Simulation summary

1. ionizing electron collision that splits a free PCl molecule to give Cl + P⁺ + 2e: B2GP-PLYP-D3(BJ)//ωB97X-D3(BJ) (remark: not checked against measurements) thermochemical threshold E_th(0 K) 13.62 eV
2. gas-phase dissociative ionization e⁻ + Al(allyl)Me2 → AlMe2⁺ + allyl + 2 e⁻: PBE0-D3(BJ)//ωB97X-D3(BJ) (remark: not checked against measurements) thermochemical threshold E_th(0 K) 8.99 eV
3. gas-phase dissociative electron attachment e⁻ + SiH3(dmae) → SiH2(dmae) + H⁻, dmae: 2-dimethylaminoethoxo: ωB97M-V//ωB97X-D3(BJ) (remark: not checked against measurements) thermochemical threshold E_th(0 K) 3.10 eV
4. gas-phase electron-impact dissociative ionization e + BH2(CF3) → BH2⁺ + CF3 + 2e: r²SCAN-D4//ωB97X-D3(BJ) (remark: not checked against measurements) thermochemical threshold E_th(0 K) 12.62 eV
5. gas-phase dissociative ionization e⁻ + NEt2 → CH3CH2NCH2⁺ + CH3 + 2 e⁻, parent molecule: diethylaminyl radical: B2GP-PLYP-D3(BJ)//ωB97X-D3(BJ) (remark: not checked against measurements) thermochemical threshold E_th(0 K) 9.78 eV
6. the gas-phase dissociative ionization e⁻ + ReO3(NH2) → ReO3 + NH2⁺ + 2 e⁻: PBE0-D3(BJ)//ωB97X-D3(BJ) (remark: not checked against measurements) thermochemical threshold E_th(0 K) 15.11 eV
7. gas-phase dissociative electron attachment e⁻ + SnMe(OH) → Sn(OH)⁻ + CH3: PBE0-D3(BJ)//ωB97X-D3(BJ) (remark: not checked against measurements) thermochemical threshold E_th(0 K) 1.51 eV
8. I⁻ + SnFI⁺ ion-pair channel of gas-phase SnFI2 under electron impact: B2GP-PLYP-D3(BJ)//ωB97X-D3(BJ) (remark: not checked against measurements) thermochemical threshold E_th(0 K) 7.07 eV
9. the gas-phase dissociative electron attachment e⁻ + TaI3 → TaI2⁻ + I: CCSD(T)//ωB97X-D3(BJ) (remark: not checked against measurements; includes a large, rough spin-orbit shift; a ground state's spin is unsure) thermochemical threshold E_th(0 K) 1.40 eV
10. the gas-phase dissociative ionization e⁻ + ReOF2 → ReF2 + O⁺ + 2 e⁻: r²SCAN-D4//ωB97X-D3(BJ) (remark: not checked against measurements) thermochemical threshold E_th(0 K) 20.77 eV
11. the gas-phase dissociative electron attachment e⁻ + In(SH)2 → In(SH)⁻ + SH: B2GP-PLYP-D3(BJ)//ωB97X-D3(BJ) (remark: not checked against measurements) thermochemical threshold E_th(0 K) 0.92 eV
12. the gas-phase ion-pair formation e⁻ + Mo(NtBu)2Cl → Mo(NtBu)Cl⁻ + NtBu⁺ (rearranged) + e⁻: r²SCAN-D4//ωB97X-D3(BJ) (remark: not checked against measurements) thermochemical threshold E_th(0 K) 9.42 eV
13. gas-phase dissociative ionization e⁻ + SnH3(vinyl) → SnH2(vinyl) + H⁺ + 2 e⁻: r²SCAN-D4//ωB97X-D3(BJ) (remark: not checked against measurements) thermochemical threshold E_th(0 K) 16.66 eV
14. dissociative electron capture by gaseous RuOBr to give RuO⁻ and atomic bromine: r²SCAN-D4//ωB97X-D3(BJ) (remark: not checked against measurements; a ground state's spin is unsure) thermochemical threshold E_th(0 K) 1.95 eV
15. the gas-phase ion-pair formation e⁻ + SiFBr → SiBr⁺ + F⁻ + e⁻: CCSD(T)//ωB97X-D3(BJ) (remark: not checked against measurements) thermochemical threshold E_th(0 K) 10.18 eV
16. gas-phase dissociative electron attachment e⁻ + MeCpH → C6H7 (SMILES [CH2]C1=CC=CC1) + H⁻, parent molecule: 1-methylcyclopentadiene: PBE0-D3(BJ)//ωB97X-D3(BJ) (remark: not checked against measurements) thermochemical threshold E_th(0 K) 2.70 eV
17. gas-phase dissociative electron attachment e⁻ + AcOEt → CH3CHOC(O)CH3 + H⁻, parent molecule: ethyl acetate: r²SCAN-D4//ωB97X-D3(BJ) (remark: not checked against measurements) thermochemical threshold E_th(0 K) 3.18 eV
18. As⁺ + F⁻ ion-pair channel in gas-phase electron–AsF collisions: PBE0-D3(BJ)//ωB97X-D3(BJ) (remark: not checked against measurements; an atom's spin-orbit lowering may be too small) thermochemical threshold E_th(0 K) 10.76 eV
19. gas-phase dissociative electron attachment e⁻ + FeCpEt(CO) → FeEt(CO)⁻ + Cp: B2GP-PLYP-D3(BJ)//ωB97X-D3(BJ) (remark: not checked against measurements; the double hybrid and the other functionals disagree; a ground state's spin is unsure) thermochemical threshold E_th(0 K) 3.28 eV
20. non-resonant production of the fragment ion pair Al⁺ + NCO⁻ by electron impact on gaseous Al(NCO): CCSD(T)//ωB97X-D3(BJ) (remark: not checked against measurements) thermochemical threshold E_th(0 K) 7.68 eV
21. gas-phase dissociative electron attachment e⁻ + n-C3F7 → CF3CF2CF⁻ + F, parent molecule: heptafluoropropyl radical: PBE0-D3(BJ)//ωB97X-D3(BJ) (remark: not checked against measurements) thermochemical threshold E_th(0 K) 2.88 eV
22. AlCl2⁺ + F + 2e⁻ channel in electron ionization of gaseous AlFCl2: r²SCAN-D4//ωB97X-D3(BJ) (remark: not checked against measurements) thermochemical threshold E_th(0 K) 14.42 eV
23. dissociative ionization of gaseous Co(OH) to Co + OH⁺ + 2 e⁻ by electron impact: PBE0-D3(BJ)//ωB97X-D3(BJ) (remark: not checked against measurements) thermochemical threshold E_th(0 K) 16.41 eV
24. gas-phase dissociative ionization e⁻ + Zr(NEtMe)3 → Zr(NEtMe)2⁺ (rearranged) + NEtMe + 2 e⁻: B2GP-PLYP-D3(BJ)//ωB97X-D3(BJ) (remark: not checked against measurements) thermochemical threshold E_th(0 K) 8.90 eV
25. the gas-phase dissociative electron attachment e⁻ + AsOBr → AsO⁻ + Br: r²SCAN-D4//ωB97X-D3(BJ) (remark: not checked against measurements) thermochemical threshold E_th(0 K) 1.54 eV
26. electron-induced ion-pair dissociation of gaseous CoCl2(NH2) into NH2⁺ and CoCl2⁻: ωB97M-V//ωB97X-D3(BJ) (remark: not checked against measurements) thermochemical threshold E_th(0 K) 9.82 eV
27. the gas-phase dissociative electron attachment e⁻ + ReO2(OH) → ReO(OH) + O⁻: ωB97M-V//ωB97X-D3(BJ) (remark: not checked against measurements) thermochemical threshold E_th(0 K) 5.28 eV
28. electron-impact dissociative attachment of BH2(SiH3) gas forming BH(SiH3) and H⁻: B2GP-PLYP-D3(BJ)//ωB97X-D3(BJ) (remark: not checked against measurements) thermochemical threshold E_th(0 K) 3.73 eV
29. gas-phase ion-pair formation e⁻ + MoCl2(OEt) → MoCl2⁻ + OEt⁺ (rearranged) + e⁻: B2GP-PLYP-D3(BJ)//ωB97X-D3(BJ) (remark: not checked against measurements) thermochemical threshold E_th(0 K) 7.93 eV
30. MoF5⁻ formation through loss of neutral CF3 in DEA to gaseous Mo(CF3)F5: r²SCAN-D4//ωB97X-D3(BJ) (remark: not checked against measurements) thermochemical threshold E_th(0 K) -1.71 eV
31. Cl⁻ + CI3⁺ ion-pair channel of gas-phase CClI3 under electron impact: PBE0-D3(BJ)//ωB97X-D3(BJ) (remark: not checked against measurements) thermochemical threshold E_th(0 K) 6.68 eV
32. the gas-phase dissociative ionization e⁻ + PtF → Pt + F⁺ + 2 e⁻: ωB97M-V//ωB97X-D3(BJ) (remark: not checked against measurements; a ground state's spin is unsure) thermochemical threshold E_th(0 K) 21.04 eV